## amorphous SiO2 surface with 4.1 OH groups per nm², band of the bend of OH bonded to Si (mixed with the motion of the slab's own bonds; the higher in wavenumber of 2 such; one mode per cell) at the reacting site before the step O-H* + Si(nPr)Cl3 → O-Si(nPr)Cl2* + HCl, cell area 1.5 nm²
DFT (PBEsol) results
remark: such values missed their lab check in r2SCAN+rVV10; one small patch, and a learned potential made the glass; less sure, as it couples to atoms that were held
harmonic vibrational wavenumber ν̃: 852 cm⁻¹

## (CH3)2NNH2 on rhodium(111) with a Me-amd precoverage of 2.5 per nm², 1.57 nm² cell, Me-amd: N,N'-dimethylacetamidinate
rev-vdW-DF2 results
remark: this method missed its lab check on clean surfaces
adsorption energy E_ads (negative = bound): -1.01 eV

## tetragonal (P42/nmc) Hf0.5Zr0.5O2 with La on 6.25% of the cation sites and H on 3.12% of the anion sites, stress-free, one quasi-random Hf15Zr15La2O62H2 cell
r2SCAN+rVV10 results
remark: not checked against measurements
tr(ε∞)/3: 4.93

## the gas-phase abstraction Ru(CH2CHCH2)2(cod) + OH → Ru(cyclo[CH2CH2CHCHCH2CHCHCH])(CH2CHCH2)2 + H2O, cod: 1,5-cyclooctadiene
transition-state theory with Eckart tunneling on PW6B95-D3(BJ)//ωB97X-D3(BJ) results
remark: not checked against measurements; overstated, as the saddle lies below the reactants
log10 of the high-pressure-limit rate constant (cm³ molecule⁻¹ s⁻¹) at 100 °C: -10.4
log10 of the high-pressure-limit rate constant (cm³ molecule⁻¹ s⁻¹) at 200 °C: -10.9
log10 of the high-pressure-limit rate constant (cm³ molecule⁻¹ s⁻¹) at 300 °C: -11.1
log10 of the high-pressure-limit rate constant (cm³ molecule⁻¹ s⁻¹) at 400 °C: -11.3

## IrO2 (P42/mnm), rutile-type structure, in shear on (001) along [010], other stresses relaxed
DFT (PBEsol) results
remark: the same calculation in r2SCAN missed its lab check
τ_ideal (true shear stress, first peak): 35.2 GPa

## reaction HfCp2Cl2* + SiCl3* → HfCp2Cl* + SiCl4* on Si-terminated HfSi(210) (axes b < c < a)
optB88-vdW//rev-vdW-DF2 results
remark: this method puts whole depositions too far uphill
surface reaction energy ΔE, each adsorbate in its own cell: 2.39 eV

## Zr single atom on a free-standing 1H-WS2 monolayer with a single O-for-S substitution in the top S layer
rev-vdW-DF2 on r2SCAN+rVV10 geometries results
remark: the same calculation in r2SCAN+rVV10 missed its lab check; a lower state that displaces an atom of the sheet isn't counted
−ΔE_ads at the most stable site, relative to the free atom: 3.70 eV
most favourable site energy, adatom on the perfect sheet taken as zero: -1.21 eV

## V_O complex with 2 N replacing 2 neighboring O, near the a-SiO2/a-InGaZnO4 interface, 0.7 Å deep in a-InGaZnO4, measured from interface 2
HISS results
remark: one site in one model; shallow levels aren't counted; its depth differs with its charge
preferred charge state for a Fermi level at the valence band top of amorphous InGaZnO4: 3 e
q at EF = E_CBM of amorphous InGaZnO4: 0.00 e

## isolated Ni adatom on strained Cu(111) (in-plane εxx = εyy = −1.5%)
DFT (PBEsol) results
remark: not checked against measurements; functionals disagree on its spin
adatom migration barrier for hopping in the most favourable direction: 0.043 eV

## a-In–Ga–Zn–O with cation ratio In:Ga:Zn = 1:3:6, O atom (bonded to 1 In, 1 Ga and 1 Zn; 3.22 Å from the defect) at interstitial H (charge -1; as H on metal; nearest metals Zn at 1.6 Å, Zn at 1.7 Å, Zn at 2.9 Å, Zn at 3.1 Å and Zn at 3.2 Å)
r2SCAN meta-GGA results
remark: such values missed their lab check; a learned potential made the glass; usually not the lowest form at this charge; includes a lasting rearrangement of the glass
nuclear quadrupole coupling constant C_Q of ¹⁷O: 6.22 MHz
quadrupole asymmetry parameter η: 0.63

## monoclinic HfO2 (P21/c, no. 14), complex of Lu incorporated on the Hf sublattice and Ti incorporated on the Hf sublattice, in the q = -1 charge state
r2SCAN meta-GGA results
remark: such values missed their lab check
initial-state ΔEB(O 1s) w.r.t. perfect crystal (one atom at r = 3.0 Å from defect center, higher-valued of 2 site types at this r): -0.30 eV
ΔEB(O 1s) w.r.t. perfect bulk (initial-state approx., 1 atom, 3.1 Å from defect center): -0.46 eV
ΔEB(O 1s) w.r.t. perfect bulk (initial-state approx., 1 atom, 3.2 Å from defect center): -0.17 eV
ΔEB(O 1s) w.r.t. perfect bulk (initial-state approx., 1 atom, 3.6 Å from defect center): -0.17 eV
ΔEB(O 1s) w.r.t. perfect bulk (initial-state approx., 1 atom, 3.8 Å from defect center): -0.36 eV
initial-state O 1s core-level binding-energy shift relative to the perfect crystal (single atom 4.1 Å from the defect center, lower value of the 2 inequivalent sites at that distance): -0.40 eV

## loss of Cl⁻ from SbCl2(NiPr2) on gas-phase electron attachment to leave neutral SbCl(NiPr2)
r2SCAN-D4//ωB97X-D3(BJ) results
remark: not checked against measurements
thermodynamic energy threshold E_thr at 0 K: -0.05 eV

## low-density amorphous InGaZnO4 (5.24 g/cm³), O atom (bonded to 1 In, 1 Ga and 1 Zn; 3.34 Å from the defect) at interstitial H (charge -1; as a hydroxyl; nearest metals Zn at 2.6 Å, In at 2.7 Å, Ga at 3.4 Å, Ga at 3.5 Å and Zn at 3.6 Å)
HSE06 on r2SCAN geometries results
remark: such values missed their lab check; a learned potential made the glass; metals trap two of the electrons, and in HSE06 such forms are almost never as stable as charge +1; includes a lasting rearrangement of the glass
nuclear quadrupole coupling constant C_Q of ¹⁷O: 3.98 MHz

## TaN (P-6m2), interstitial In
PBEsol on r2SCAN geometries results
remark: not checked against measurements; it pushes an atom of N off its site
E_sol(In) vs. bulk In: 15.14 eV

## dissociation of adsorbed SiH3Cl into adsorbed SiH2Cl and H on I-covered, Si-terminated tetragonal MoSi2(112) (5.6 I nm⁻²), surface cell area 1.24 nm²
rev-vdW-DF2 results
remark: this method missed its lab check on clean surfaces' barriers; the surface itself rearranges; the layer rearranges into a higher form than its reference, and a lower one may exist; the search may have missed a lower arrangement of the layer
forward barrier Ea,fwd, referenced to the adsorbed reactant: 1.21 eV
ETS relative to the gas-phase reactant: 1.00 eV

## S diffusion along the coincidence interface of Ir(111) with two sheets of graphene, supercell with 13:16 surface unit cells, rotation angle 13.9°, in-plane strains in graphene of -0.5% and -0.5%
RPBE+D4 results
remark: the same calculation in r2SCAN missed its lab check; an idealized interface
diffusion activation energy along [-101], including any defect formation: 0.85 eV
diffusion activation energy along [1-21], including any defect formation: 0.85 eV
activation energy difference relative to bulk diffusion, along the easiest direction: -2.74 eV
Qgb,min − Q_bulk + E_seg: -6.14 eV